Calculated properties

r2SCAN gives Zn2SnO4 (P4122) doped with 1.5×10^21 cm^-3 Ta on Zn sites (6.25% substitution) (periodic array of neutral dopants, site beside 6 O, at the undoped r2SCAN lattice, site symmetry 1, no spin-orbit coupling) (remark: not checked against measurements; its carriers are neither clearly free nor bound) a calculated mean energy of the second-lowest minority-spin impurity band in the gap (above the valence band edge) of 1.79 eV, a calculated bottom of the second-lowest minority-spin impurity band in the gap (above the valence band edge) of 1.39 eV, a calculated top of the second-lowest minority-spin impurity band in the gap (above the valence band edge) of 1.89 eV, a filling of the second-lowest minority-spin impurity band in the gap of 100 %, a share on Ta of the second-lowest minority-spin impurity band in the gap of 6 % and a share on Ta's neighbors of the second-lowest minority-spin impurity band in the gap of 30 %.
r2SCAN gives Fd-3m diamond doped to a level of 2.8×10²¹/cm³ by replacing 1.56% of its C with In (periodic array of neutral dopants, at the undoped r2SCAN lattice, no spin-orbit coupling) (remark: not checked against measurements; the valence band edge is ill-defined) a calculated mean energy of the second-lowest minority-spin impurity band in the gap (above the valence band edge) of 1.00 eV, a calculated bottom of the second-lowest minority-spin impurity band in the gap (above the valence band edge) of 0.84 eV, a calculated top of the second-lowest minority-spin impurity band in the gap (above the valence band edge) of 1.29 eV, a filling of the second-lowest minority-spin impurity band in the gap of 52 %, a share on In of the second-lowest minority-spin impurity band in the gap of 26 % and a share on In's neighbors of the second-lowest minority-spin impurity band in the gap of 35 %.